First-principles data

With PBEsol+SOC, we obtain for CrPt5 (space group P4/mmm, tetragonal) (biaxial ε_∥ = +0.5%, (001) plane) (remark: doubtful: the run may have ended in a false, metastable or unconverged electronic or spin state) a largest spin moment on one atom of 0.200 μB and a largest orbital moment on one atom, in size of 0.005 μB. Calculations on Ni4B (space group R-3m, rhombohedral) with MS-B86bl yield a largest spin moment on one atom of 0.620 μB. With r2SCAN, we obtain for Sr2RuAlO6 (space group Fm-3m, cubic) (remark: not the ground state) a largest spin moment on one atom of 1.963 μB. Calculations on CsNiO2 (space group Cmcm) (spins alternating (010) planes) with HSE06 yield a largest spin moment on one atom of 0.551 μB. With LDA, we obtain for CoGeF4 (space group Pmn21, orthorhombic) a largest spin moment on one atom of 2.622 μB. With LDA, we obtain for Mn2GeBr6 (space group P-31c, trigonal) a largest spin moment on one atom of 4.260 μB. With PBEsol, we obtain for cubic spinel cobalt ferrite (pressurized to 1.5 GPa) a largest spin moment on one atom of 2.187 μB. With SCAN+rVV10, we obtain for LiBa2Fe2N3 (space group C2/c, monoclinic) a largest spin moment on one atom of 2.857 μB.